{"formula": "the aqueous cleavage of the Si-N bond of SiF-NH at a corner of the cage Si4(NH)6, whose other corners bear H (a cluster model of silicon nitride) by water (helped by H3PO4)", "case": "3 further explicit waters, etchant at 1 mol/L, associative path", "xc": "ωB97M-V/SMD//B3LYP-D4", "remark": "this method missed its lab check", "second-intermediate free energy referenced to the free reactants (adduct, 25 °C) [kJ mol⁻¹]": -22.1}
{"formula": "reaction Si(OSiH3)2(OH)-OSiH3 + HF + HCl (aq, Si-O cleavage, SiO2 cluster model)", "case": "3 further explicit waters, etchant at 1 mol/L, its parts already together, associative path", "xc": "ωB97M-V/SMD//B3LYP-D4", "remark": "this method missed its lab check", "second-intermediate free energy referenced to the free reactants (adduct, 25 °C) [kJ mol⁻¹]": 50.5, "free energy of the H-transfer transition state TS3 relative to the isolated reactants at 25 °C [kJ mol⁻¹]": 51.4}